Calculated properties

Calculations on silicon in place of an nickel atom in amorphous Ni50Ta50 (mean over sites) with DFT (r2SCAN) (remark: this method missed its lab check; a learned potential made the glass; only 2 sites gave a value; sites were chosen for an easy hop of the host's atom) yield an E_a(vacancy hop) − E_a(Ni self-hop), from barrier difference minus vacancy binding of 0.01 eV.